{"formula": "Mn2SSe", "sg": "P3m1", "xc": "DFT (PBE)", "remark": "not the ground state; doubtful: it includes the strain energy of another functional's geometry", "ΔHf [eV per atom]": -0.41}